Simulation summary

[the study of doping limits (r2SCAN+rVV10, against HSE06's band edges)] Sr3TaAs3O in Pnma, no. 62: n-type doping limit below the conduction band minimum = -0.50 eV, p-type Fermi-level pinning energy above the valence-band maximum = -0.34 eV
[the study of doping limits (r2SCAN, against HSE06's band edges)] CuZnGaSe3 in Cm, no. 8: n-type doping limit below the conduction band minimum = 0.32 eV, p-type Fermi-level pinning energy above the valence-band maximum = -0.07 eV
[the study of doping limits (r2SCAN+rVV10, against HSE06's band edges)] As4P7 in C2/c, no. 15: n-type doping limit below the conduction band minimum = 0.42 eV
[the study of doping limits (r2SCAN+rVV10, against HSE06's band edges)] BaTe in P63/mmc: n-type doping limit below the conduction band minimum = -1.21 eV, p-type Fermi-level pinning energy above the valence-band maximum = -0.43 eV
[the study of doping limits (r2SCAN, against HSE06's band edges)] Pm2SeO6 in P2_1/c, no. 14: n-type doping limit below the conduction band minimum = 1.26 eV, p-type Fermi-level pinning energy above the valence-band maximum = 1.00 eV
[the study of doping limits (r2SCAN+rVV10, against HSE06's band edges)] NOF in P212121: n-type doping limit below the conduction band minimum = 1.62 eV, p-type Fermi-level pinning energy above the valence-band maximum = 1.30 eV
[the study of doping limits (r2SCAN, against HSE06's band edges)] α-AgVO3: n-type doping limit below the conduction band minimum = 1.22 eV
[the study of doping limits (r2SCAN+rVV10, against HSE06's band edges)] TlPO4 in Pnma: n-type doping limit below the conduction band minimum = -0.44 eV
[the study of doping limits (r2SCAN, against HSE06's band edges)] RbAc6P5Te2 in R-3m, no. 166: n-type doping limit below the conduction band minimum = -1.30 eV
[the study of doping limits (r2SCAN+rVV10, against HSE06's band edges)] Ga2SiTe in I-42d, no. 122: n-type doping limit below the conduction band minimum = 0.48 eV, p-type Fermi-level pinning energy above the valence-band maximum = 0.05 eV, larger of the n-type and p-type doping limits = 0.48 eV
[the study of doping limits (r2SCAN+rVV10, against HSE06's band edges)] KNa2SbSe3 in P2_13, no. 198: n-type doping limit below the conduction band minimum = 0.73 eV
[the study of doping limits (r2SCAN, against HSE06's band edges)] Rb2Zn3Sn2S8 in Cccm, no. 66: n-type doping limit below the conduction band minimum = 0.96 eV, p-type Fermi-level pinning energy above the valence-band maximum = 1.48 eV, lower of the n-type and p-type doping limits = 0.96 eV